r²SCAN gives Ag diffusion along the coincidence interface of Rh(111) with Ti-terminated TiN(111) (matched at 16:13 surface cells, rotated by 13.9°, TiN strained by -0.4% and -0.4%) (remark: this method missed its lab check; an idealized interface; metastable, as the host can rebuild around the defect) a segregation energy from its most stable site in bulk Rh (negative if bound) of -0.35 eV. HSE06 on r²SCAN geometries predicts that an O atom (bonded to 2 In and 2 Ga; to 2 In and 1 Ga without the defect; 3.81 Å from the defect) at interstitial H (charge -1; as a hydroxyl; nearest metals In at 2.4 Å, In at 2.7 Å, In at 2.7 Å, In at 3.0 Å and Ga at 3.2 Å) in a-In–Ga–Zn–O with cation ratio In:Ga:Zn = 3:1:1 (remark: such values missed their lab check; a learned potential made the glass; the structure isn't a minimum in HSE06; it may ionize in a larger cell; metals trap two of the electrons, and in HSE06 such forms are almost never as stable as charge +1) has a quadrupole coupling C_Q of ¹⁷O of 2.35 MHz. HSE06 predicts that a pair made of a Sc-on-Hf substitution and an In-on-Hf substitution in monoclinic HfO2 (charge -1, spin 1/2, about C1 symmetry) (remark: a lower, rearranged state exists) has a net spin on all the Hf atoms of -0.01 electrons, a net spin on all the In atoms of 0.00 electrons, a net spin on all the O atoms of 1.03 electrons and a net spin on all the Sc atoms of -0.01 electrons. PBEsol on r²SCAN geometries gives Na diffusion via vacancies in tetragonal Nb4N3 [No. 139] (on Nb's site, paired with a vacancy of Nb) (remark: the same calculation in r2SCAN missed its lab check) an activation energy of diffusion at a fixed vacancy concentration of 3.54 eV. CCSD(T)//ωB97X-D3(BJ) predicts that the gas-phase dissociative ionization e⁻ + AsMe2(OSiMe3) → AsMe2⁺ + OSiMe3 + 2 e⁻ (remark: not checked against measurements) has a thermochemical threshold energy at 0 K of 11.73 eV. r²SCAN with a full core hole gives an O atom (neighbours Ga at 1.89 Å (which has 4 O), Ga at 1.94 Å (5 O), Ga at 1.95 Å (4 O); 3.29 Å from the defect) at an O vacancy (charge +2; the missing O was bonded to 1 In and 2 Ga; nearest metals Ga at 2.1 Å, Ga at 2.3 Å, In at 3.2 Å, In at 3.4 Å and Ga at 3.5 Å) in amorphous In-Ga-Zn oxide (In:Ga:Zn = 1:2:1) (remark: such values missed their lab check; a learned potential made the glass; the structure isn't a minimum in HSE06; includes a lasting rearrangement of the glass) a shift of the onset of the O K-edge absorption (relative to the same atom without the defect) of 0.28 eV and a shift of the centroid of the O K-edge absorption (relative to the same atom without the defect) of 0.09 eV. r²SCAN+rVV10//rev-vdW-DF2 predicts that HCHO adsorbed at Ir(111) with 2.5 nm⁻² of pre-adsorbed Me-amd (1.61 nm² cell, Me-amd: N,N'-dimethylacetamidinate) (remark: the same calculation in rev-vdW-DF2 missed its lab check on clean surfaces) has an adsorption energy (negative if bound) of -1.33 eV. RPBE at r²SCAN's lattice gives a pair made of interstitial H and a missing Se atom in ZnSe (charge -1, C2v symmetry, local vibrational mode: the 3rd highest of 3, a bend or wag of H across its bonds to Zn and Zn) (remark: the cell may be too small) a harmonic wavenumber (64-site cell, one k-point) of 508 cm-1.